Computed values

Compound, Symmetry, Theory, Result, measured
Sc2MoFe3, P6_3/mmc, r2SCAN meta-GGA, resistivity times mean free path along worst axis 23.0 ×10⁻¹⁶ Ω m², -
C11H6As2Fe3O9, Cmc21, r²SCAN+rVV10, volume 13.3 Å³ per atom, -
Mg2Ir3PdSi4, P-4m2, r2SCAN meta-GGA, nearest neighbours (Ir–Si) 2.35 Å; nearest neighbours (Pd–Si) 2.40 Å; nearest neighbours (Mg–Ir) 2.99 Å, -
ZnC2O4·4H2O, P3121, r²SCAN+rVV10, electron density of states mass 9.4 m_e; effective density of conduction states at 300 K 7.3e+20 per cm³; distance to the next conduction band 0.00 eV; hole mass 15 m_e; hole density of states mass 16 m_e; effective density of valence states at 300 K 1.7e+21 per cm³, -
wurtzite BP, P63mc, r2SCAN meta-GGA, electron mass (in the ab plane) 0.43 m_e; electron mass (along c) 0.25 m_e, "BP (zincblende, F-43m): electron mass 0.67 m_e (300 K)"
KAg3Se2, C2/m, r²SCAN+SOC, valence spin splitting 0.00 meV; valence spin splitting coefficient α 0.00 eV Å; conduction spin splitting 0.00 meV; conduction spin splitting coefficient α 0.00 eV Å, -
Ca2MgV2O8·2H2O, P-1, r2SCAN meta-GGA, mean electron mass 5.40 electron masses, -
AgCu5Cl12, P-1, r²SCAN+rVV10 shifted to the HSE06 gap, calculated onset above band gap 0.48 eV; onset of direct absorption at 10 per μm 2.32 eV; direct absorption at 589 nm 4.8 per μm; efficiency of an ideal solar cell 0.5 μm thick by direct absorption 18.2 %, -